bimolecular gas-phase insertion step SiF2 + SnCl4 → Sn(SiClF2)Cl3 by r2SCAN-D4//ωB97X-D3(BJ) → ΔH_rxn at 298 K -192.8 kJ mol⁻¹
w-CoO(0001) with a bridging OH density of 5.7 × 10¹⁴ cm⁻² (Co native oxide model), H2O adsorbed on a full inhibitor layer of acetylacetone (enol) (bound by Hacac + OH* → C5H7O2* + H2O; 2.8 per nm²), cell footprint 1.40 nm² by r2SCAN+rVV10 (remark: includes a rearrangement of the surface) → closest O···Co contact, O of the molecule to Co of the surface 2.03 Å, closest H···O contact, H of the molecule to O of the surface 1.50 Å, largest O-H bond stretch on adsorption 8 %, net Bader charge on the adsorbed molecule -0.01 e
electron-impact fragmentation of Re(OH)3 gas into the positive ion Re(OH)2⁺ and the negative ion OH⁻ by B2GP-PLYP-D3(BJ)//ωB97X-D3(BJ) (remark: not checked against measurements; includes a large, rough spin-orbit shift; a ground state's spin is unsure) → thermochemical threshold Eth(0 K) 9.87 eV
vacancy-compensated Sc-doped ZrO2 (monoclinic, P21/c) with 6.25% Sc on cation sites and 1.56% vacancies on O sites, on a (001) polar-phase template at -2% epitaxial strain, in its own energetically favored orientation, one Zr30Sc2O63 quasirandom configuration by HSE06 on r2SCAN+rVV10 geometries (remark: not checked against measurements) → shift of the highest occupied level from its position in the polar Pca2_1 film, using anion alignment -0.15 eV, CBM position referenced to the CBM of the polar Pca21 film, using anion alignment 0.00 eV
Cu [Fm-3m], H migration by the interstitial mechanism, path: the lowest for long-range travel by RPBE → diffusion energy barrier 0.31 eV
slab model of the monoclinic HfO2 (110) surface (P21/c, free-standing, 8 cation layers), NH substituted for O on both faces, 3 per face per 38 Å² cell by one-shot HSE06 on r2SCAN+rVV10 orbitals and geometries (remark: this method missed its lab check; sensitive to the arrangement of H; the k-mesh can miss a band edge) → depth of the bulk valence band maximum below the average of the two surface vacuum levels 6.12 eV
Σ13 (510)[001] symmetric tilt grain boundary in bcc Ta by PBEsol with spin–orbit coupling + Landauer transport (remark: the same calculation in r2SCAN missed its lab check) → RA product 0.494 fΩ m², ⟨R⟩, average electron reflection probability 47.1 %, area-normalised Landauer conductance, G/A 0.9547 ×10¹⁵ S/m²
isolated system of one neutral lithium atom and one neutral chlorine atom, lowest of the calculated electronic states by scalar-relativistic r2SCAN → highest occupied orbital eigenvalue εH at 0.05 Å -3.54 eV, highest occupied orbital eigenvalue εH at 0.07 Å -3.37 eV, highest occupied orbital eigenvalue εH at 0.1 Å -2.00 eV, highest occupied orbital eigenvalue εH at 0.125 Å -2.60 eV, highest occupied orbital eigenvalue εH at 0.15 Å -2.69 eV, highest occupied orbital eigenvalue εH at 0.2 Å -1.63 eV
Si(110) with one H on every top Si atom after H→F exchange of 9.6 per nm², reaction H(surface) + HF(g) → F(surface) + H2(g), simulation cell with a 1.25 nm² cross-section parallel to the surface by HSE06//r2SCAN+rVV10 (remark: r2SCAN+rVV10 missed its lab check on metals) → integral reaction energy at this coverage, averaged from zero coverage -0.74 eV, ΔEr averaged over the coverage interval starting at 7.2 nm⁻² and ending at this coverage -0.66 eV
OH-terminated amorphous InGaZnO4 (6.9 OH/nm²), reaction O-H* + O-Mg(C5H5)* → (O)2Mg* + CpH (later ligand exchange; following O-H* + MgCp2 → O-Mg(C5H5)* + CpH; the grafted Mg is bonded to one O and one OH of the surface), cell cross-section 1.16 nm² parallel to the surface by rev-vdW-DF2//r2SCAN+rVV10 (remark: not checked against measurements; may be largely strain; one patch of a glass that a learned potential made) → reaction energy ΔEr to the isolated products 0.87 eV, reaction energy with products still adsorbed 0.13 eV, desorption energy of the gaseous product 0.74 eV
adsorbed SiF2 on Si-terminated tetragonal MoSi2(112) by detailed balance with unit sticking on r2SCAN+rVV10//rev-vdW-DF2 (remark: the same calculation in rev-vdW-DF2 missed its lab check on binding energies) → log10(k_des/s⁻¹) at 200 °C -5.8, log10(k_des/s⁻¹) at 300 °C -1.8, log10(k_des/s⁻¹) at 400 °C 0.9
polar o-ZrO2 co-doped on the cation sublattice with La (3.12%) and Ta (3.12%), σ = 0, single SQS configuration, Zr30LaTaO64 by r2SCAN+rVV10 → cell volume normalised by the number of cation sites 34.20 Å^3, average polar distortion amplitude per anion, measured from the fluorite positions 0.285 Å